DFT results

Formula, System, Functional, Remark, Result
N_O-H complex near the a-Al2O3/a-InGaZnO4 interface, "0.2 Å deep in a-InGaZnO4, measured from interface 1", DFT-r2SCAN, one site in one model; a metastable level in HSE06; the glass itself may hold the carrier; the passivant doesn't stay bonded at the defect; includes a wider rearrangement of the stack; the same calculation in HSE06 missed its lab check, Fermi level above the amorphous InGaZnO4 VBM at which charge states +3 and +2 have equal formation energy 1.12 eV; Fermi level above the amorphous InGaZnO4 VBM at which charge states +2 and +1 have equal formation energy 1.08 eV
Cu on Ga's site near the interface of amorphous SiO2 on amorphous InGaZnO4, 2.8 Å into the amorphous InGaZnO4 from interface 1, DFT-r2SCAN, one site in one model; one charge is only metastable; the glass itself may hold the carrier; includes a wider rearrangement of the stack, Fermi level above the amorphous InGaZnO4 VBM at which charge states -1 and -2 have equal formation energy 1.98 eV